compound, space group, system, functional, remark, result
Hf4Zr3Ti, Pmn21, "(010) surface, 12.6 Å film", MVS, -, work function 3.1 eV
CoRhSrAs2(100) surface, I-4m2, 3.9 Å thick film, r2SCAN meta-GGA, doubtful: it includes the strain energy of another functional's geometry, γ_surf 1.0 J/m^2